Simulation summary

compound	system	method	remark	segregation energy from the ninth atomic layer to the top atomic layer, with that site's Br gone to the gas as ½ Br2 (negative if favourable) [eV]
Br-covered Si(001)-2×1	neutral N atom on Si's site, 2.36 nm² cell	RPBE//r²SCAN+rVV10	r2SCAN+rVV10 missed its lab check	-0.88